Within DFT-r2SCAN, cesium barium tin oxide (Cs2BaSn2O6) (No. 139) is found to have a density of 5.86 g/cm³, an energy above competing phases of 166 meV/atom and a cohesive energy of 4.36 eV/atom.

copper gallium oxide (CuGa3O6) (No. 8) was studied in r2SCAN+U, where its density equals 5.87 g/cm³ and its energy above competing phases equals 61 meV/atom.